Task: estimate the DFT-PBE result for Al3PAs2 (P3m1) (+1.5% shear strain between [11-20] and [0001]) (remark: doubtful).
Answer: effective mass of electrons 0.33 m_e

Task: estimate the DFT-PBE result for Cs2NaAlCl6 (Fm-3m).
Answer: mean atomic volume 28.3 A^3/atom

Task: estimate the PET-MAD-S 1.6 (machine-learned potential) result for Ti5HfCN5 (Cm) (+0.5% uniaxial strain along [100]).
Answer: strain energy per atom 0.347 meV atom⁻¹ and uniaxial tensile stress (negative in compression) 2.178 GPa

Q: What does MACE-MPA-0 (machine-learned potential) give for SnReTe4 (#10) (remark: doubtful: it includes the strain energy of another functional's geometry)?
A: The heat of formation is 0.00 eV per atom.

Q: What does DFT-PBEsol give for TaVO5 (P21/m)?
A: The calculated density is 5.767 g/cm³, the average nearest-neighbor distance ⟨d_NN⟩ is 1.803 angstrom, the lattice constant a is 3.898 angstrom, the cell parameter along the b axis is 3.718 angstrom, the c-axis lattice parameter is 12.39 angstrom and the cell angle beta (conventional cell) is 90.05 degrees.

Q: What does MACE-MPA-0 (machine-learned potential) give for Pt2Ni2SiGe3 (#6) ([001] axis strained uniaxially by +0.5%)?
A: The strain energy per atom is 0.106 meV atom⁻¹ and the uniaxial tensile stress (negative in compression) is 0.473 GPa.

Task: estimate the revPBE result for Pb2HfZrO6 (#123) (remark: doubtful).
Answer: effective mass of electrons 0.27 m_e

Task: estimate the DFT-PBEsol result for NiAs (#216) (remark: doubtful: it includes the strain energy of another functional's geometry).
Answer: ΔE relative to P63/mmc 405.0 meV atom⁻¹

Task: estimate the PET-MAD-S 1.6 (machine-learned potential) result for In2AlAs2Sb (#156) (under 1 GPa pressure).
Answer: mean atomic volume 28.0 A^3/atom

Task: estimate the DFT (r2SCAN) result for NiAs-type MoN.
Answer: density of states within about 0.2 eV of the Fermi energy 0.462 states/eV per atom and average v_F 7.178 10⁵ m/s

Task: estimate the GFN1-xTB (tight binding) result for GeSi5C6 (#157).
Answer: mean atomic volume 11.5 A^3/atom

Task: estimate the MACE-MPA-0 (machine-learned potential) result for IrOTe (#156).
Answer: heat of formation -0.22 eV per atom